Calculated properties

[GGA-PBEsol] BeHgPbSe₄ (space group Aem2): volume per atom = 26.1 A^3/atom